Computed values

Ta2WSiC4 [P3m1] (+0.75% biaxial strain in the (0001) plane) was studied in PET-MAD-S 1.6 (machine-learned potential), where its energy difference ΔE with respect to the unstrained lattice equals 1.596 meV per atom and its average of the two in-plane principal stresses (tension taken as positive) equals 2.617 GPa.

Ti$_3$Pd$_2$PtIn$_3$ [#189] (+3.6% uniaxial strain along [0001], other dimensions held) was studied in HSE06 (remark: doubtful), where its energy difference ΔE with respect to the unstrained lattice equals 11.28 meV per atom and its uniaxial stress (+ tensile, − compressive) equals 5.436 GPa.